Simulation summary

compound; case; method; remark; harmonic wavenumber [cm-1]
clean Mo(110) surface; "band of the skeletal bend at N bonded to two C and two Mo (the higher in wavenumber of 2 such; one mode per cell) at the reacting site after the step NMe2* → MeN=CH2* + H* (earlier: NMe2 is adsorbed alone), slab model with a cell area of 1.1 nm²"; rev-vdW-DF2; "such values missed their lab check in r2SCAN+rVV10; the product may have lower forms"; 525